{"compound": "tetragonal ScFeC₂", "space_group": "P4/nmm", "method": "r²SCAN+rVV10", "magnetic moment [μB per atom]": 0.45}